DFT results

Within DFT (r2SCAN), TaWC2 (P3m1) (-3.6% uniaxial strain along [1-100], other dimensions held) (remark: doubtful) is found to have an energy relative to the unstrained cell of 16.73 meV/atom. Within DFT (PBEsol), TaAs (tantalum arsenide) (No. 109) (biaxial ε_∥ = +0.8%, (001) plane) is found to have a volume of 17.2 Å³/atom. MnCoAs4 (P2/m) (-2% biaxial strain in the (001) plane) was studied in DFT (PBEsol), where its net magnetic moment equals 0.13 μB/atom. Within SevenNet-l3i5+D3(BJ) (machine-learned potential), La2Y2N3F3 (Pm) is found to have a formation energy of -2.62 eV/atom.